Calculated properties

According to optB88-vdW//r2SCAN+rVV10, the reaction O-H* + HfCl4 → O-HfCl3* + HCl at a full inhibitor layer of methanesulfonic acid (bound by MeSO3H + OH* → CH3SO3* + H2O; 3.4 per nm²) on a-SiO2 with a surface OH coverage of 4.1 per nm² (1.45 nm² of surface per supercell) (remark: not checked against measurements; one patch of a glass that a learned potential made; the slab has a lower form) has a transition-state energy relative to the separated reactants of 0.37 eV, an activation barrier relative to the adsorbed state of 1.64 eV, an ETS(inhibited) − ETS(uninhibited), each at its best site of 1.06 eV, a reaction energy to the adsorbed products, relative to the separated reactants of 0.31 eV and a ΔEr for non-interacting reactants going to non-interacting products of -0.20 eV.

According to r²SCAN, V_O in a-InGaZnO4 (cooling rate 3 K/ps) (structure 7, 168 atoms per cell, EF = EC, μ = ½E(O2)) (remark: a learned potential made the glass; not checked against measurements; the highest saddle's energy is only estimated) has a ΔEf(min) + ΔEm(long-range) for charge state +2 of 3.77 eV.